[DFT (r2SCAN)] La5P4As [Immm, no. 71]: formation energy = -1.84 eV per atom
[hybrid DFT (HSE06)] InAl3P2SbAs [Cm, no. 8]: volume = 24.3 A^3/atom
[SevenNet-l3i5 (machine-learned potential)] Fe2MnPd [Fm-3m, no. 225], external pressure of 20 GPa: volume = 11.7 A^3/atom
[DFT (PBEsol)] As4N6O [Pnnm, no. 58], cell parameters taken from P4N6O: orientationally averaged effective hole mass (harmonic average) = 1.746 m_0
[DFT (PBEsol)] Al [Fm-3m, no. 225]: density of states N(E) averaged over approximately EF ± 0.2 eV = 0.392 states/eV per atom, mean carrier speed at the Fermi energy = 14.95 10⁵ m/s, Hill-averaged shear modulus GH = 34.36 GPa, aggregate Young's modulus Y (VRH) = 90.58 GPa, elastic tensor component C11 = 121.6 GPa, elastic tensor component C12 = 63.74 GPa; vs experiment: shear modulus = 26 GPa (typical value), Young's modulus = 69 GPa (wire), C11 = 112 GPa (single crystal, 293 K), C12 = 61.3 GPa (cubic, single crystal, 298 K)
[rSCAN] Ti3Sn [Pm-3m, no. 221]: volume = 17.8 A^3/atom
[PET-OMAD-S (machine-learned potential)] TiNbAl6 [Cmmm, no. 65] (remark: without LO-TO splitting): highest-frequency Γ mode without LO–TO splitting = 365 1/cm
[DFT (r2SCAN)] Zn4S2SeTe [Aem2, no. 39]: effective mass of electrons = 0.15 m_0